With HSE06 hybrid DFT, we obtain for a (112̄0) slab of RuLiRbF₆ (P312) (10.6 Å film) an electron affinity of 5.48 eV.
Calculations on the (100) surface of Pb3Sn2Se2Te3 (C2/m) (12.7 Å film) with HSE06 hybrid DFT yield an electron affinity of 3.87 eV.
With HSE06 hybrid DFT, we obtain for a (100) slab of NbCuK₂S₄ (Fddd) (5.5 Å film) an electron affinity of 3.16 eV.
With HSE06 hybrid DFT, we obtain for the (100) surface of Mg2Cd3S3Se2 (Imm2) (4.2 Å film) an electron affinity of 3.25 eV.
With vdW-DF, we obtain for a (110) slab of rock-salt strontium monosulfide (Fm3̄m) (6.3 Å film) an electron affinity of 2.11 eV.
With r2SCAN meta-GGA, we obtain for the (11-20) surface of Y2ScAlO6 (R-3) (10.9 Å film) an electron affinity of 1.98 eV.
Calculations on a freestanding sheet of CdCa₂I₆ (C2/m) (2 layers) with r2SCAN+D3(BJ) yield an electron affinity of 3.70 eV.
With DFT-LDA, we obtain for a (110) slab of Ca₂Ge₃O₈ (C2/m) (10.3 Å film) an electron affinity of 3.82 eV.